DFT results

In3Ga2P2Sb3 (R3m), (11-20) slab, 6.5 Å film / HISS+SOC / calculated Eg (direct) 1.040 eV
calcium squarate (CaC4O4) (I4_1/amd), (110) slab, 9.7 Å film / DFT (r2SCAN) / calculated Eg (direct) 3.770 eV
RbScO2 (I-42d), (110) slab, 4.2 Å film / HISS / calculated Eg (direct) 4.337 eV
Ba3ZnN2O (P4/mmm), (110) surface, 5.7 Å film / HISS / calculated Eg (direct) 1.749 eV
Cs2UO4 (I4/mmm), (100) surface, 4.4 Å film / DFT (r2SCAN) / calculated Eg (direct) 2.140 eV
GaAl4P4As (Imm2) / TASK / calculated Eg (direct) 2.197 eV
InSbTe2 (R3m), (11-20) surface, 8.6 Å film / hybrid DFT (HSE06) / calculated Eg (direct) 0.806 eV
RbGaP (C2/m), (010) slab, 9.9 Å film / rMS-RPBEl / calculated Eg (direct) 0.859 eV
HgTlCl (P4/nmm), (100) slab, 6.5 Å film / hybrid DFT (HSE06) / calculated Eg (direct) 2.963 eV
Mo2STe3 (Pmn21), sheet, 1 layer / GW (G₀W₀@HSE06) / calculated Eg (direct) 1.986 eV
Rb2PdO2 (Immm), (010) slab, 9.2 Å film / hybrid DFT (HSE06) / calculated Eg (direct) 1.569 eV
Rb2NaAs (P6_3/mmc), (11-20) slab, 10.8 Å film / hybrid DFT (HSE06) / calculated Eg (direct) 0.585 eV
CuAlSeTe (Cc), (010) slab, 12.2 Å film / hybrid DFT (HSE06) / calculated Eg (direct) 2.468 eV
mercury(II) selenide (HgSe) (Pmmn) / HSEsol / calculated Eg (direct) 0.301 eV [measured: HgSe (F-43m): band gap 0.0 eV (zero-gap material)]
KIn2ClBr2 (I4/mmm) / HLE16 / calculated Eg (direct) 2.932 eV
gallium(II) oxide (GaO) (Imm2) / HSEsol / calculated Eg (direct) 2.737 eV
CaMgP (I4/mmm), (100) surface, 4.1 Å film / DFT (r2SCAN) / calculated Eg (direct) 0.587 eV
TlSbTeO6 (P312), (11-20) surface, 10.6 Å film / DFT-PBEsol / calculated Eg (direct) 2.031 eV
LuAgTe2 (P-421m), (101) surface, 7.7 Å film / DFT (r2SCAN) / calculated Eg (direct) 1.712 eV
SrAg2Te2 (C2/c), (001) slab, 13.5 Å film / hybrid DFT (HSE06) / calculated Eg (direct) 1.668 eV
AuInTe2 (I-42m), (001) slab, 20.7 Å film / HSEsol / calculated Eg (direct) 1.994 eV
Ba2Nb2O7 (C2/m), (110) slab, 6.2 Å film / HISS+SOC / calculated Eg (direct) 6.094 eV
In4AlPAs4 (I-4m2), (100) slab, 6.3 Å film / hybrid DFT (HSE06) / calculated Eg (direct) 1.421 eV
MgCu2SiS2Se2 (Fmm2) / hybrid DFT (HSE06) / calculated Eg (direct) 2.399 eV